Computed values

When the ligand transfer F* + SiCl(CH3)3 → Cl* + SiF(CH3)3, which hands Cl to a top Al atom (originally bonded to 3 O and 3 F) on fluorinated alpha-Al2O3(0001), 15.3 F/nm² (1.37 nm^2 surface supercell) is calculated with rev-vdW-DF2//r²SCAN+rVV10 (remark: not checked against measurements; a surface atom is also pulled from its site), the E(adsorbed products) − E(separated reactants) is 1.29 eV.